[transition-state theory on r2SCAN+rVV10] amorphous SiO₂ film surface with an areal OH density of 4.1/nm², reaction Mo(cht)(CO)3 → Mo(cht)(CO)2* + CO (Mo(cht)(CO)3 = tricarbonyl(cycloheptatriene)molybdenum) at a full inhibitor layer of butylphosphonic acid (bound by BuPO3H2 + OH* → PC4H10O3* + H2O; 3.4 per nm²), less one molecule per cell,, 1.45 nm² slab cell, gas phase at 10 Pa (remark: not checked against measurements; a spectator ligand has slipped on or left its metal; from a constrained structure, not a true saddle; one patch of a glass that a learned potential made; the slab has a lower form; with estimated vibrations): log10 of the net rate per site in s⁻¹, ignoring competing reactions (150 °C) = -20.1, log10 of the net rate per site in s⁻¹, ignoring competing reactions (250 °C) = -16.5, log10 of the net rate per site in s⁻¹, ignoring competing reactions (350 °C) = -14.0
[transition-state theory on r2SCAN+rVV10] bare Ru(0001), dicarbonyl(cyclopentadienyl)(ethyl)ruthenium adsorbed on a full inhibitor layer of butanethiol (bound by BuSH → C4H9S* + ½ H2; 5.7 per nm²), less one molecule per cell,, 1.57 nm² cell (remark: not checked against measurements; with estimated vibrations): log10 of the rate constant of molecular desorption in s⁻¹ (150 °C) = 12.1
[r2SCAN] rhombohedral lithium tantalum oxide (LiTaO₃) (R3c, No. 161), LiNbO₃-type, uniaxial compression along [0001], other stress components relaxed: true compressive stress (at 12% compressive strain) = 28.4 GPa
[r2SCAN ΔSCF on r2SCAN+rVV10 geometries] am-Al₂O₃ with a surface OH concentration of 7.2 per nm², C atom (bonded to 3 H and N) of intact adsorbed MeNH2, adsorbed at an areal density of 0.90/nm² (remark: not checked against measurements; one small patch, and a learned potential made the glass; the surface is metastable, as it has a lower form): core-level C 1s binding-energy shift (relative to C bonded to 3 H and N in gaseous MeNH2) = 0.19 eV, initial-state part of the C 1s shift (relative to C bonded to 3 H and N in gaseous MeNH2) = 1.24 eV, final-state (screening) part of the C 1s shift (relative to C bonded to 3 H and N in gaseous MeNH2) = -1.05 eV
[HSE06] C (Fd-3m), As on C's site, net spin 0 μB at charge +1 and 1 μB at charge 0: transition level above valence band (+1/0) = 5.11 eV, transition level below conduction band (+1/0) = 0.19 eV
[r2SCAN] Cl at the Σ19 (331)[1-10] symmetric tilt grain boundary in fcc Cu, most stable site, one solute atom per 1.11 nm²: shortest Cl-Cu distance from the solute = 2.27 Å, Bader charge of the Cl solute = -0.58 e, Voronoi volume of the Cl solute = 14.4 Å³
[PBE0-D3(BJ)/SMD//B3LYP-D4] the aqueous cleavage of the Si-O bond of Si(OSiH3)2F-OSiH3 (a cluster model of SiO2) by OH⁻, 3 further explicit waters, etchant at 1 mol/L, associative path (remark: this method missed its lab check): Gibbs energy barrier at 25 °C (largest rise from the reactants or any minimum reached first) = 46.5 kJ/mol, log10 of the Eyring rate per bond in s⁻¹ (25 °C, 1 mol/L of etchant) = 4.6
[optB86b-vdW] 2L BN (parallel stacking, Ab Bc → Ab Ca sliding), out-of-plane pressure of 2 GPa, stacking labeled bottom to top, anions in uppercase (remark: the same calculation in r2SCAN+rVV10 missed its lab check; sensitive to the choice of valence shells): width of a shear domain wall (Frenkel-Kontorova model) = 5.40 nm
[HSE06] bixbyite In2O3 (Ia-3), Cr on In's site, charge +1, spin 1, on the In site with 6 O at a mean 2.19 Å, about C2 symmetry, nucleus: In with 6 O at 2.16 to 2.30 Å, 3.35 Å from the atom with the most spin, mean of 2 alike: quadrupole coupling eQVzz/h of ¹¹⁵In = 198 MHz, field-gradient asymmetry η = 0.29, net spin on the atom (in its Voronoi cell) = 0.004 electrons, net s spin on the atom (in its PAW sphere) = 0.003 electrons, net p spin on the atom (in its PAW sphere) = 0.002 electrons
[r2SCAN+rVV10//rev-vdW-DF2] surface reaction Al(CH₃)₃Br* + TiBr₃* → Al(CH₃)₂Br* + Ti(CH₃)Br₃* on the Al-terminated γ-TiAl(110) surface (remark: the same calculation in rev-vdW-DF2 missed its lab check; the energy of spin polarization is rev-vdW-DF2's; the barrier may be too low, as DFT didn't follow the whole path; only an estimate, as no saddle converged; the slab's lower magnetic state isn't used): activation barrier from the separately adsorbed reactants = 0.04 eV
[CCSD(T)//PBE0-D3(BJ)] gas-phase reaction SnF4 + H2S → SnF3(SH) + HF (remark: not checked against measurements): reaction enthalpy at 298 K = -30.4 kJ/mol
[a collision-limit estimate on ωB97M(2)//PBE0-D3(BJ)] gas-phase reaction GaMe3(SMe2) → GaMe3 + Me2S (remark: not checked against measurements): log10 of an upper bound on the high-pressure rate constant in s⁻¹ (200 °C) = 11.6, log10 of an upper bound on the high-pressure rate constant in s⁻¹ (300 °C) = 12.6
[PBE0-D3(BJ)] gas-phase reaction CH2CHCCH → CHCCCH + H2 (remark: not checked against measurements): reaction enthalpy at 298 K = 191.0 kJ/mol, reaction entropy at 298 K and 1 bar = 100 J/(mol K)
[optB88-vdW//rev-vdW-DF2] the reaction N2H4* → 2 NH2* on Rh(111) precovered with 1.9 acac per nm², 1.57 nm² cell, acac: acetylacetonate (remark: the same calculation in rev-vdW-DF2 missed its lab check on clean surfaces' barriers): activation barrier from the adsorbed reactant = 0.69 eV, reverse activation barrier from the separately adsorbed products = 1.61 eV
[r2SCAN on r2SCAN+rVV10 geometries] bare C54-phase TiSi₂(001), C atom (bonded to 3 H and C; one of 2 alike) of intact adsorbed iPrOH, adsorbed at an areal density of 0.64/nm² (remark: the thin slab distorts; the surface is metastable, as it has a lower form; the hole is probably overscreened in this small cell): Bader charge of C (with the core hole, counting its charge) = -1.16 e, adsorbate's gain of Bader electrons with the core hole (which overstates the charge transfer) = 0.42
[PBE0-D3(BJ)//ωB97X-D3(BJ)] gaseous SnF4(PH3), name: tetrafluoro(phosphine)tin (remark: not checked against measurements): vertical ionization energy = 11.74 eV, adiabatic ionization energy (the cation is in loosely held pieces) = 9.89 eV, vertical electron affinity = 0.75 eV, adiabatic electron affinity (the anion is in loosely held pieces) = 2.05 eV, anion vertical detachment energy (the anion is in loosely held pieces) = 4.18 eV
[ωB97M-V/SMD//B3LYP-D4 with no outer waters] aqueous [SnF6]²⁻, octahedral, singlet: HOMO energy = -12.109 eV, LUMO energy (may be a diffuse state) = 0.541 eV, continuum solvation energy = -820.1 kJ/mol, dipole moment (about the center of mass) = 0.01 D
[r2SCAN+rVV10] 4H-SiC(0001), with one H on each top Si atom, after adsorbing 6.1 HF per nm², 0.98 nm² slab cell (remark: a rebuilt layer, which a real surface needn't reach; from a provisional projection; on the hexagonally stacked one of this polytype's two terraces): mean ICOHP of the intact back bonds to C before the modification (lifted surface Si bonded to 3 F of the added atoms) = -7.02 eV, mean ICOHP of the intact back bonds to C after the modification (lifted surface Si bonded to 3 F of the added atoms) = -7.56 eV
[scalar-relativistic r2SCAN] isolated Xe⁰–Ta⁰ atom pair, lowest state identified, negative values mean the tantalum end is negative: dipole moment (0.9 Å apart) = -4.68 D, dipole moment (1 Å apart) = -3.68 D, dipole moment (1.1 Å apart) = -2.52 D, dipole moment (1.2 Å apart) = -1.76 D, dipole moment (1.3 Å apart) = -1.24 D, dipole moment (1.4 Å apart) = -0.20 D
[r2SCAN] rhombohedral LaAlO3 (R-3c), interstitial H, charge +1 (remark: such values missed their lab check): initial-state O 1s binding-energy shift from the perfect crystal (one atom 3.0 Å from the defect's centre) = 0.09 eV, initial-state O 1s binding-energy shift from the perfect crystal (one atom 3.2 Å from the defect's centre, the lower in value of 2 sorts there) = 0.04 eV, initial-state O 1s binding-energy shift from the perfect crystal (one atom 3.2 Å from the defect's centre, the higher in value of 2 sorts there) = 0.18 eV, initial-state O 1s binding-energy shift from the perfect crystal (one atom 3.6 Å from the defect's centre) = 0.27 eV, initial-state O 1s binding-energy shift from the perfect crystal (one atom 4.8 Å from the defect's centre) = 0.21 eV
[r2SCAN+rVV10] Co on W's site in free-standing monolayer 2H-WSe2: most stable charge with Fermi level in mid gap = 0.00 e
[r2SCAN+rVV10//rev-vdW-DF2] AlH3Cl adsorbed on Al-terminated Al3Ti(110) (remark: the same calculation in rev-vdW-DF2 missed its lab check; some starts fell apart, so it may be short-lived): formation energy (against Al(s), HCl(g) and H2(g)) = -2.32 eV
[ωB97M-V//ωB97X-D3(BJ)] gas-phase ion-pair formation e⁻ + Te(NH2)(NEtMe) → Te(NEtMe)⁺ + NH2⁻ + e⁻ (remark: not checked against measurements; a ground state's spin is unsure; spin-contaminated): thermochemical threshold energy at 0 K = 8.95 eV
[PBEsol] cubic Fe (Im3̄m, No. 229), sheared along [100] on (001), cell otherwise free to relax: magnetic moment (per 1-atom cell, at 0% shear strain) = 2.1 μB, magnetic moment (per 1-atom cell, at 1.4% shear strain) = 2.1 μB, magnetic moment (per 1-atom cell, at 3.5% shear strain) = 2.11 μB, magnetic moment (per 1-atom cell, at 7% shear strain) = 2.13 μB, magnetic moment (per 1-atom cell, at 10.5% shear strain) = 2.16 μB, magnetic moment (per 1-atom cell, at 14% shear strain) = 2.19 μB
[r2SCAN] a-InGaZnO (In:Ga:Zn = 1:3:2), 13 O atoms (those within 4 Å of the defect) at an O vacancy holding one H (charge -1; as H on metal; the missing O was bonded to 2 In, 1 Ga and 1 Zn; nearest metals In at 2.0 Å, In at 2.2 Å, Ga at 2.2 Å, Zn at 2.3 Å and Ga at 3.5 Å) (remark: not checked against measurements; a learned potential made the glass; metals trap two of the electrons, and in HSE06 such forms are almost never as stable as charge +1; without the cell's charged background, about 0.2 eV higher per unit of positive charge): mean initial-state O 1s binding-energy shift (relative to the same atoms without the defect) = 0.01 eV
[r2SCAN+rVV10] SiH₄/a-Si₂N₂O (surface groups per nm²: 1.7 NH₂, 3.4 OH, 3.4 NH), molecularly adsorbed at 0.85 per nm² (remark: one small patch, and a learned potential made the glass; the surface is metastable, as it has a lower form): deformation energy of the surface = 0.00 eV, deformation energy of the adsorbate = 0.00 eV, interaction energy of the deformed adsorbate and surface = -0.30 eV, nonlocal dispersion term of the adsorption energy = -0.17 eV, zero-point energy change on adsorption = 0.05 eV, highest harmonic wavenumber of the adsorbate = 2258 cm-1
[r2SCAN with HSE06 band edges] GeSi3 (P-4m2), Cu on Si's site, an ordered alloy, on the 2g site with 2 Si + 2 Ge neighbours at a mean 2.38 Å (remark: less sure for a partly filled d or f shell; this method missed its lab check): transition level above valence band (0/-1) = 0.31 eV, transition level below conduction band (0/-1) = 0.61 eV
[ωB97M-V//ωB97X-D3(BJ)] gaseous IrS⁻, anion of: iridium monosulfide: ground-state spin multiplicity = 3
[r2SCAN] Rb interstitial in a-Al₂O₃, q = +1 e, averaged over the simulation cells (remark: a learned potential made the glass): Bader charge of Rb (at the transition state of migration) = 0.78 e, net spin moment (at the transition state of migration) = 0 μB, distance from Rb to its nearest atom (at the transition state of migration) = 2.40 Å, strain energy of the glass (at the transition state of migration) = 4.17 eV
[scalar-relativistic CCSD(T)] an isolated pair of neutral Xe and Hg atoms, lowest electronic state found, relative to the separate atoms (remark: not checked against measurements): interaction energy (3 Å apart) = 0.454 eV, interaction energy (3.25 Å apart) = 0.191 eV, interaction energy (3.5 Å apart) = 0.065 eV, interaction energy (3.75 Å apart) = 0.008 eV
[B2GP-PLYP-D3(BJ)//ωB97X-D3(BJ)] gas-phase dissociative ionization e⁻ + SiMe3(tBu) → SiMe2(tBu) + CH3⁺ + 2 e⁻ (remark: not checked against measurements): thermochemical threshold energy at 0 K = 13.62 eV
[PBE0-D3(BJ)//ωB97X-D3(BJ)] reaction IrF₆(g) + e⁻ → IrF₅⁺(g) + F(g) + 2e⁻ (remark: not checked against measurements): thermochemical threshold energy at 0 K = 15.02 eV